Calculated properties

Cd3Mg3S2Se4 in P3m1 by PET-OMat-S (machine-learned potential) => elastic constant C44 15.15 GPa, Poisson's ratio (Hill average) 0.345, longitudinal speed of sound in a polycrystal 4.143 km/s, transverse speed of sound in a polycrystal 2.017 km/s, elastic Debye temperature 224.6 K